Ca2MgO3 [Immm] / rigid-ion Morse (force field) / volume: 12.3 Å³ per atom
CaSr5Se6 [P-62m] / PBEsol / volume: 29.2 Å³ per atom
MnTa [Pm-3m] / r²SCAN / volume: 14.1 Å³ per atom
Co5Fe [P4/mmm] / PET-OMat-S (machine-learned potential) / volume: 11.0 Å³ per atom
NiBi2 [Pa-3] / PBEsol / volume: 22.6 Å³ per atom
Pt4Rb2Se3S3 [P1] / HSE06 / volume: 26.0 Å³ per atom
Pt2Cu [I41/amd] / MACE-MPA-0 (machine-learned potential) / volume: 16.5 Å³ per atom
HgMg3Se3Te [Pm] / r²SCAN / volume: 28.6 Å³ per atom
L12 Co3Nb [Pm-3m] / r²SCAN / volume: 11.7 Å³ per atom
SnPb4SSe4 [C2/m] / r²SCAN / volume: 28.5 Å³ per atom
ZnNiYSi2 [I-4m2] / PBEsol / volume: 15.4 Å³ per atom
Ag2N2C2SO [Pm] / r2SCAN+D3(BJ) / volume: 16.4 Å³ per atom
InNbZr2 [P4/mmm] / r²SCAN / volume: 21.3 Å³ per atom
scheelite LuNbO4 [I41/a] / PBEsol / volume: 11.7 Å³ per atom
MoWS3Te [Cm] / rev-vdW-DF2 / volume: 19.9 Å³ per atom
Co4Ir8Mo3Ta [Cm] / r²SCAN / volume: 13.6 Å³ per atom
SnIn2TeO8 [Cmmm] / r²SCAN / volume: 12.4 Å³ per atom
Sc3Sb2Te [C2/c] / r²SCAN / volume: 25.6 Å³ per atom
Cu2InTl3Cl4Br4 [Amm2] / PET-OMAD-S (machine-learned potential) / volume: 25.6 Å³ per atom
Al5Ni2Nb [I4/mmm] / r²SCAN / volume: 13.8 Å³ per atom
BaLa2SnO6 [P21/c] / HSE06 / volume: 16.3 Å³ per atom
Zr3Ga5 [Cmcm] / r²SCAN / volume: 17.7 Å³ per atom
ZnSbTe2Cl [C2/m] / r²SCAN / volume: 29.1 Å³ per atom
Au6Pd5Cr [Immm] / PBEsol (remark: not the ground state) / volume: 15.7 Å³ per atom